DFT results

When Dy₄SnTe₃ in I4/mmm is calculated with r2SCAN+rVV10, from the optical spectrum, the plasma energy of the free electrons is 4.25 eV. When AlGe in Pnnm is calculated with r2SCAN, the net moment is 0.0 μB per atom. We ran r2SCAN, from the Fermi surface on Sc2Co in I4/mcm and found that its mean plasma frequency is 2.35 eV. When LiScS2 in R-3m is calculated with r2SCAN, the lattice thermal conductivity along a at 300 K by the Boltzmann equation in r2SCAN is 6.82 W/(m K), the lattice thermal conductivity along b at 300 K by the Boltzmann equation in r2SCAN is 6.82 W/(m K), the lattice thermal conductivity along c at 300 K by the Boltzmann equation in r2SCAN is 2.45 W/(m K), the free path beyond which half of the heat is carried at 300 K by the Boltzmann equation in r2SCAN is 14.3 nm, the mean lattice thermal conductivity with one isotope of each element at 300 K by the Boltzmann equation in r2SCAN is 5.39 W/(m K) and the share of the heat-carrying phonons' scattering that is by four-phonon collisions at 300 K by the Boltzmann equation in r2SCAN is 18.3 %.